Calculated properties

- HfB2O5 (P21/c): r2SCAN modulus of rigidity 147 GPa, E 367 GPa
- Ti2Ta3Ni13Te2 (P-4m2): r2SCAN modulus of rigidity 40 GPa, E 100 GPa
- Be2 Ge1 Te4 (I4̄2m): r2SCAN+rVV10 modulus of rigidity 29 GPa, E 72 GPa
- O8 Pb3 Sn1 (Immm): r2SCAN modulus of rigidity 58 GPa, E 154 GPa
- Pt1 Rh1 Te3 (P6₃mc): r2SCAN+rVV10 modulus of rigidity 35 GPa, E 91 GPa
- Mn2 Rh3 Sb1 (P3̄m1): r2SCAN modulus of rigidity 83 GPa, E 216 GPa
- silicon (Si) (P3̄m1): r2SCAN modulus of rigidity 45 GPa, E 111 GPa; vs experimental value: Si (Fd-3m): shear modulus 68.1 GPa (treated as isotropic solid), Young's modulus 179 GPa (single crystal, 298 K, whisker)
- Ag5 Fe4 Ga3 Se12 (P1): r2SCAN modulus of rigidity 16 GPa, E 44 GPa